Calculations on the gas-phase dissociation MoO2H(iPr-amd)⁻ → MoO2(iPr-amd) + H⁻ (iPr-amd: N,N'-diisopropylacetamidinato) with ωB97M-V//ωB97X-D3(BJ) (remark: not checked against measurements) yield an energy change on dissociation at 0 K of 2.71 eV.